Calculated properties

The reaction MoO2Cl2 → MoO2Cl* + Cl* at a full inhibitor layer of benzotriazole (bound by benzotriazole → C6H5N3*; 2.0 per nm²) on Mo (110), bare (A = 1.54 nm², P = 10 Pa) was studied in transition-state theory on rev-vdW-DF2//r2SCAN+rVV10 (remark: not checked against measurements; the inhibitors move aside, over an unknown barrier; the product can fall back, so it assumes a further step that takes 1 s; with estimated vibrations), where its base-10 logarithm of the per-site net rate in s⁻¹ at 250 °C, assuming no competing reactions equals -2.5, its base-10 logarithm of the per-site net rate in s⁻¹ at 400 °C, assuming no competing reactions equals -1.9 and its base-10 logarithm of the per-site net rate in s⁻¹ at 550 °C, assuming no competing reactions equals -1.6.